An yttrium atom occupying a barium lattice site (YBa) in laurionite-type BaHIO (1 in every 8 substituted) was studied in SOGGA (remark: doubtful: it includes the strain energy of another functional's geometry), where its substitution energy E_sub equals 1.71 eV. Within HSE06 hybrid DFT, a technetium atom occupying a manganese lattice site (TcMn) in a sheet of Mn2NiO8 (1 in every 6 substituted) is found to have a substitution energy E_sub of -3.62 eV.